threefold-coordinated Si defect (bonded to three Si) to which O is added, near the interface of Si2N2O on (001)-oriented Si, 1.0 Å into the Si from interface 2 / HISS (remark: one site in one model; the site was built around H, so may be tight; a lower structure may be missing; the passivant also bonds to other atoms; not checked against measurements) / defect passivation energy with chemical potentials set by O2 molecules (Fermi energy at Si midgap, negative if exothermic) -3.78 eV / ΔEr of passivation by H2O releasing H2 (ΔEr < 0 exothermic), EF = midgap of Si -1.02 eV
V_N + O near the Al2O3/GaN(0001) interface, 0.9 Å into the GaN from interface 2, the N face, (000-1), of GaN against Al2O3 / HSE06 (remark: one site in one model; not checked against measurements) / defect passivation energy with a reservoir of O2 molecules and a mid-gap Fermi level in GaN (negative for an exothermic reaction) -4.86 eV / passivation reaction energy (negative if exothermic) from H2O, releasing H2 (Fermi level at mid-gap of GaN) -2.25 eV
ordinary As-As bond with an additional oxygen atom close to the interface between an Al2O3 overlayer and As-terminated In0.5Ga0.5As(001), 1.2 Å into the In0.5Ga0.5As from interface 1, the upper As-terminated (001) face of In0.5Ga0.5As against Al2O3 / HISS (remark: one site in one model; the passivant doesn't stay bonded at the defect; the defect moves or rebonds away from this site; not checked against measurements) / defect passivation energy with a reservoir of O2 molecules and a mid-gap Fermi level in In0.5Ga0.5As (negative for an exothermic reaction) -2.60 eV / passivation reaction energy (negative if exothermic) from H2O, releasing H2 (Fermi level at mid-gap of In0.5Ga0.5As) 0.16 eV
Si dangling bond (backed by two Si and one Ge) with added O near the interface of SiO2 on Si0.5Ge0.5(001) strained to Si, 0.8 Å into the Si0.5Ge0.5 from interface 2 / r²SCAN (remark: one site in one model; the site was built around H, so may be tight; a lower structure may be missing; the passivant also bonds to other atoms; not checked against measurements) / defect passivation energy with a reservoir of O2 molecules and a mid-gap Fermi level in Si0.5Ge0.5 (negative for an exothermic reaction) -3.53 eV / passivation reaction energy (negative if exothermic) from H2O, releasing H2 (Fermi level at mid-gap of Si0.5Ge0.5) -1.04 eV